We ran r2SCAN+rVV10 on rescaled rev-vdW-DF2 geometries on Sc in place of one Ru atom 3.9 Å below the stepped Ru(10-15) surface (remark: the same calculation in rev-vdW-DF2 missed its lab check on pure metals) and found that its substitution energy (Sc taken from solid Sc, Ru returned to solid Ru) is -0.56 eV.